Calculated properties

## UTe4Br5 (space group P-1)
r2SCAN+rVV10 results
shortest Te–Te distance: 2.63 Å
U–Br nearest-neighbor distance: 2.69 Å

## Pb3Zn3V2PoO14 (space group P321)
r²SCAN results
V–O nearest-neighbor distance: 1.68 Å
Zn–O nearest-neighbor distance: 1.93 Å
Po–O nearest-neighbor distance: 2.04 Å
Pb–O nearest-neighbor distance: 2.36 Å

## Fr2CrI4 (space group I4/mmm)
r2SCAN+U+rVV10 results
Cr–I nearest-neighbor distance: 2.83 Å
Fr–I nearest-neighbor distance: 3.88 Å

## C20H14CdO10 (space group P-1)
r2SCAN+rVV10 results
H–O nearest-neighbor distance: 0.99 Å
H–C nearest-neighbor distance: 1.08 Å
C–O nearest-neighbor distance: 1.23 Å
shortest C–C distance: 1.36 Å
Cd–O nearest-neighbor distance: 2.21 Å

## Y2HfPt3Si4 (space group P-4m2)
r²SCAN results
Pt–Si nearest-neighbor distance: 2.41 Å
Hf–Si nearest-neighbor distance: 2.63 Å
Y–Si nearest-neighbor distance: 3.14 Å

## Ag14ZnSi (space group Amm2)
r²SCAN results
Ag–Si nearest-neighbor distance: 2.80 Å
Ag–Zn nearest-neighbor distance: 2.80 Å
shortest Ag–Ag distance: 2.85 Å

## MgHgSnS4 (space group Imma)
r²SCAN results
Hg–S nearest-neighbor distance: 2.47 Å
Sn–S nearest-neighbor distance: 2.53 Å
Mg–S nearest-neighbor distance: 2.56 Å

## ordered CsCeSe0.5S1.5 (space group P3m1)
r2SCAN+rVV10 results
Ce–S nearest-neighbor distance: 2.88 Å
Ce–Se nearest-neighbor distance: 2.98 Å
Cs–S nearest-neighbor distance: 3.51 Å

## Cs3Au2Br (space group Immm)
r²SCAN results
Cs–Au nearest-neighbor distance: 3.64 Å
Cs–Br nearest-neighbor distance: 3.64 Å

## LaCoNi2Ga4 (space group R-3m)
r²SCAN results
Co–Ga nearest-neighbor distance: 2.45 Å
Ni–Ga nearest-neighbor distance: 2.45 Å
La–Ga nearest-neighbor distance: 3.11 Å

## Cu7Al (space group Fm-3m)
r²SCAN results
Cu–Al nearest-neighbor distance: 2.55 Å
shortest Cu–Cu distance: 2.55 Å

## Rh2BiSb (space group P-6m2)
r²SCAN results
Rh–Sb nearest-neighbor distance: 2.71 Å
Rh–Bi nearest-neighbor distance: 2.76 Å